Computed values

According to r2SCAN (our DFT code, on VASP's structure, k points: 4), B substituting for Si in plane 2 (site 1, 4 Si neighbors) at the a-Ti$_{0.50}$Si$_{0.50}$/Si interface, sample 14 has a segregation energy relative to the bulk of -0.61 eV and a change in n-type Schottky barrier height of 0.144 eV.
According to CCSD(T) at the basis limit, the insertion of SiH(NH$_{2}$) into the H$_{3}$C–SiH$_{3}$ bond has a ΔE‡ for insertion of 109.31 kJ/mol, a product energy relative to separated reactants of -147.56 kJ/mol and a singlet-triplet energy gap ΔE$_{ST}$ of the attacker of 175.75 kJ/mol.
At the r2SCAN (our DFT code, unrelaxed, k points: 4) level, C substituting for Si in plane 3 (site 2, 4 Si neighbors) at the a-Ti$_{0.50}$Si$_{0.50}$/Si interface, sample 26 shows a segregation energy relative to the bulk of -0.08 eV and a change in n-type Schottky barrier height of 0.154 eV.
According to PET-MAD (a learned potential), a Σ11(113) grain boundary in Rh with S for its roomy atom has a segregation energy per point defect of -1.07 eV, a grain-boundary energy γ$_{GB}$ of -1.00 J m-2 and an excess volume per unit grain boundary area of 1.19 Å.
At the DFT-r2SCAN level, P substituting for Si in plane 5 (site 1, 4 Si neighbors) at the a-Ti$_{0.33}$Si$_{0.67}$/Si interface, sample 1 shows a V$_{doped}$ − V$_{undoped}$ of -0.693 Å3, a residual energy (dopant removed) of 0.0010 eV and an absolute value of the volume change that persists after the dopant is removed of 0.21 Å3.
At the kinetic Monte Carlo on PET-MAD (a learned potential) level, O-covered Ir(111) prepared by dosing 30 L of O$_{2}$ at 200 K shows a surface coverage of O atoms of 0.70 ML.
According to r2SCAN (our DFT code, unrelaxed), B for Si in plane 1 (site 2, with 4 Zr and 3 Si as neighbours) at a contact of amorphous Zr0.50Si0.50 on Si, sample 4 has a segregation energy relative to the bulk of -1.11 eV and a change in n-type Schottky barrier height of 0.033 eV.
According to CCSD(T) at the basis limit, the loss of CO$_{2}$ from (H$_{3}$C)$_{3}$Si–OCOF has a reaction energy of -0.932 eV.
According to r2SCAN (CP2K, on a learned potential's structure, spin orbit: False), interfacial As migration in Si(111)/SiO$_{2}$ at ε = +0.2% (model A, O–Si⁴⁺–O path around site 14, θ(Si–O–Si) = 139° and 118°) has an E$_{form}$ vs. the atom in crystalline Si of 3.75 eV.
At the CCSD(T) (Psi4, basis: def2-TZVPD) level, the compound H$_{2}$(H$_{3}$SiO)Si–OSiH$_{3}$ shows a reaction energy with a CF radical of -1.814 eV.
At the the mean of r2SCAN and BEEF-vdW level, oxygen on a monolayer of Zr on Nb on Zr(0001) shows an O adsorption energy at 1/4 ML coverage of -6.18 eV and an energy to exchange the top two layers with adsorbed oxygen of 0.56 eV atom⁻¹.
At the r2SCAN (our DFT code, on VASP's structure, k points: 4) level, aluminum incorporated on the silicon site surrounded by 1 Ti, 2 Ge and 2 Si (plane 1, site 2) in sample 2 of Si$_{0.5}$Ge$_{0.5}$ contacted with amorphous Ti$_{0.33}$(Si,Ge)0.67 shows a segregation energy relative to the bulk of -0.35 eV and a change in n-type Schottky barrier height of 0.180 eV.
At the DFT-r2SCAN level, Cu Σ3(110) twist GB with O_Cu (loose site) and S_Cu (tight site) shows a segregation energy per point defect of -0.65 eV and an excess volume per unit grain boundary area of 1.43 Å.
At the HSE06 with spin–orbit coupling level, In substituting for Si in plane 2 (site 1, 4 Si neighbors) at the a-Ti$_{0.33}$Si$_{0.67}$/Si interface, sample 2 shows a segregation energy relative to the bulk of -0.63 eV and a change in n-type Schottky barrier height of 0.037 eV.
According to DFT-r2SCAN, the Σ11(113) Co GB in a 2-fold simulation cell with solute N inserted into interstitial void 1 has a segregation energy per point defect of -0.66 eV, a grain-boundary energy γ$_{GB}$ of 0.0400 J m-2, an excess volume per unit grain boundary area of 0.222 Å and a GB resistance-area product (RA) of 0.667 fΩ m².
According to the mean of r2SCAN and BEEF-vdW, O/Ag(111) at +0.5% strain has an O adsorption energy at 1/4 ML coverage of -0.38 eV, a differential O chemisorption energy (1/4 → 1/2 ML) of 0.57 eV, an oxygen adsorption energy for the coverage step from 1/2 to 1 ML of 1.58 eV, an adsorption-induced work-function shift ΔΦ at θ = 1/4 ML of 1.19 eV, a perpendicular O–substrate stretch at θ = 1/4 ML of 359 cm^-1 and an energy to exchange the top two layers with adsorbed oxygen of 0.00 eV atom⁻¹.
According to HSE06 (VASP, on relaxed structures, arrangements: 3, force limit: 0.04), Sb migration along Si²⁺–Si³⁺–O at the Si(001)/SiO$_{2}$ interface (model B, entry 6, Si–Si bond length 2.32 Å, Si–O–Si bond angle 137°) has an E$_{mig}$ of 0 eV.
According to r2SCAN (our DFT code, mesh ang: 32, transmission mesh ang: 130), a Σ = 9 (221) CSL boundary in cobalt containing an interstitial S atom at site 1 and F in place of the tightly packed host atom (cell enlarged 2-fold) has a GB resistance-area product (RA) of 1.088 fΩ m².
According to the mean of r2SCAN and BEEF-vdW, O$_{2}$ on a clean Pt monolayer on Ir(111) has a dissociation barrier of O$_{2}$ of 0.64 eV, an O$_{2}$ dissociative chemisorption energy of -1.05 eV and a work function Φ before O$_{2}$ reaches the surface of 5.66 eV.
At the LDA (SIESTA, unrelaxed, basis: single-ζ polarised, mesh ang: 24, reach ang: 9, transmission mesh ang: 90) level, a Σ7(123) grain boundary in Mo shows a GB resistance-area product (RA) of 0.693 fΩ m².
At the LDA (SIESTA, on a learned potential's structure, single-ζ) level, a Σ9(114) grain boundary in Mo with S in hole 1 and C in hole 3 and C for its tight atom shows a GB resistance-area product (RA) of 2.162 fΩ m².
According to BEEF-vdW (VASP, free layers: 2, k points: 12, layers: 6, spin orbit: False), O$_{2}$ on the Pt(111) surface strained by +2% with 1/4 monolayer of preadsorbed oxygen has a dissociation barrier of O$_{2}$ of 0.40 eV, an O$_{2}$ dissociative chemisorption energy of -1.12 eV and a work function Φ before O$_{2}$ reaches the surface of 6.11 eV.
According to kinetic Monte Carlo on the mean of r2SCAN and BEEF-vdW, chemisorbed O on 1 ML Pt/Ru(0001) after dosing 1 L of O$_{2}$ at 700 K has a surface coverage of O atoms of 0.00 ML.
According to r2SCAN (VASP), O/Co(0001) at -4.5% strain has an O adsorption energy at 1/4 ML coverage of -2.57 eV and a differential O chemisorption energy (1/4 → 1/2 ML) of -1.34 eV.